amorphous SiOCN network in which 11% of the atoms are hydrogen (simulation cell Si40O40N18C10H14), reaction Si-O + HBr → Si-Br + H-O of one molecule with one Si-O bond, at one 1.64 Å bond picked as typical, with the attacked Si bonded to 2 O and 2 C, and the leaving O to 2 Si at an angle of 120° to the bond by PBE0-D3(BJ) on r2SCAN+rVV10 geometries (remark: not checked against measurements; the glass is a bond-switching model) -> reactant complex energy with respect to the isolated molecule and the empty glass 0.75 eV